| formula | space group | system | theory | remark | result |
|---|---|---|---|---|---|
| wurtzite AlN | No. 186 | Li substituting for Al paired with B substituting for Al, charge 0, spin 1, about C1 symmetry, nucleus: N with 1 B at 1.61 Å, 2 Al at 1.96 to 1.98 Å and 1 Li at 2.33 Å, with the most spin | r²SCAN on HSE06 geometries | in a test radical the isotropic part was over 25% off the all-electron value | isotropic ¹⁴N hfcc 24.2 MHz; axial part b of the ¹⁴N hyperfine interaction (A∥ = a_iso + 2b) 17.6 MHz |
| wurtzite GaN | P63mc | Ca on Ga's site next to Si on Ga's site, charge +1, spin 1/2, about C1 symmetry, nucleus: N with 3 Ga at 1.96 to 1.98 Å and 1 Ca at 2.26 Å, with the most spin | HSE06 | - | isotropic ¹⁴N hfcc 28.3 MHz; axial part b of the ¹⁴N hyperfine interaction (A∥ = a_iso + 2b) 36.1 MHz; ¹⁴N quadrupole coupling constant e²qQ/h 4.03 MHz; η 0.02; Voronoi spin population of the atom 0.768 electrons; integrated s spin density inside the atomic PAW sphere 0.020 electrons |